r2SCAN gives GaAl3PAs3 (P3m1) a heat of formation of -0.60 eV/atom.

r2SCAN+D3(BJ) gives Sn2Ta2SSe7 (P3m1) a heat of formation of -0.66 eV/atom.